Simulation summary

LaYO3 [P3m1]; GW (G0W0@PBE); calculated band gap Eg: 5.87 eV
SnSi6Ge7 [R3]; SCAN (remark: doubtful: it includes the strain energy of another functional's geometry); enthalpy of formation: 0.04 eV per atom
TaCr5N6 [P-6m2, #187], biaxially strained by +3% in the (0001) plane; PBE; density of electronic states g(E) within roughly 0.4 eV on either side of the Fermi level: 0.770 states/eV per atom; strain energy Es: 31.80 meV/atom; average in-plane stress (σxx + σyy)/2 (tensile > 0): 18.79 GPa
Zr3Se2S4 [P-1, #2], biaxially strained by +0.5% in the (001) plane; TASK; calculated band gap Eg: 1.41 eV
InAl3AsBi3 [Cm, #8], biaxially strained by +2.4% in the (001) plane; MACE-MPA-0 (machine-learned potential); atomic volume: 32.4 Å³/atom
Pb6S3SeTe2 [P2/m, #10], +3% biaxial (001) strain at constant perpendicular cell length; PBE; mean NN distance: 3.124 Å; shortest center-to-vertex distance in the S coordination polyhedron: 3.052 Å; longest S–X distance (X = first-shell neighbor): 3.197 Å
Li4AgF5 [R-3m, #166], biaxially strained by +2% in the (0001) plane; LDA; strain energy Es: 3.540 meV/atom; average in-plane stress (σxx + σyy)/2 (tensile > 0): 3.136 GPa
BaPbTiSnO6 [F-43m, #216], uniaxial strain ε = +1.2% along [001]; LDA; atomic volume: 12.8 Å³/atom